First-principles data

We ran PET-OMAD-S (machine-learned potential) on Ti4AuHgC2 (P-6m2, no. 187) and found that its GH is 67.96 GPa, its polycrystalline Young's modulus (Hill) is 176.5 GPa, its C11 is 254.6 GPa, its C12 is 94.22 GPa, its C13 is 88.07 GPa and its C33 is 264.0 GPa.
When Al2PSb (P3m1, no. 156) (at the lattice parameters of Ga2PSb) is calculated with PET-MAD-S 1.6 (machine-learned potential), the GH is 33.97 GPa, the polycrystalline Young's modulus (Hill) is 87.25 GPa, the C11 is 112.0 GPa, the C12 is 47.05 GPa, the C13 is 36.31 GPa and the C33 is 144.5 GPa.
When BaSrTe2 (P4/mmm) is calculated with PET-OMAD-S (machine-learned potential), the GH is 17.86 GPa, the polycrystalline Young's modulus (Hill) is 45.07 GPa, the C11 is 54.13 GPa, the C12 is 31.86 GPa, the C13 is 8.57 GPa and the C33 is 77.21 GPa.
We ran SevenNet-0 (machine-learned potential) on Ba5SSe4 (Immm, no. 71) and found that its GH is 20.40 GPa, its polycrystalline Young's modulus (Hill) is 52.14 GPa, its VRH Poisson's ratio is 0.278, its longitudinal wave velocity of the polycrystalline aggregate is 3.743 km s⁻¹, its isotropic aggregate VS is 2.076 km s⁻¹ and its θD from elastic constants is 207.9 K.
We ran MACE-MPA-0 (machine-learned potential) on CsCuF3 (P4/mbm) and found that its GH is 16.15 GPa, its polycrystalline Young's modulus (Hill) is 39.06 GPa, its C11 is 35.92 GPa, its C12 is 5.38 GPa, its C13 is 11.82 GPa and its C33 is 95.50 GPa.
We ran MACE-MPA-0 (machine-learned potential) on MnRh2Al4 (P4/mmm, no. 123) and found that its GH is 76.19 GPa, its polycrystalline Young's modulus (Hill) is 194.2 GPa, its C11 is 269.2 GPa, its C12 is 52.93 GPa, its C13 is 109.0 GPa and its C33 is 209.9 GPa.
When Pb2CaNSb (P4/mmm, no. 123) is calculated with PET-OMat-S (machine-learned potential), the GH is 22.60 GPa, the polycrystalline Young's modulus (Hill) is 59.62 GPa, the C11 is 79.87 GPa, the C12 is 39.37 GPa, the C13 is 37.81 GPa and the C33 is 107.8 GPa.
When Cr5Fe3 (Cmmm) is calculated with MEAM (force field), the GH is 92.51 GPa, the polycrystalline Young's modulus (Hill) is 239.7 GPa, the VRH Poisson's ratio is 0.295, the longitudinal wave velocity of the polycrystalline aggregate is 6.525 km s⁻¹, the isotropic aggregate VS is 3.515 km s⁻¹ and the θD from elastic constants is 512.4 K.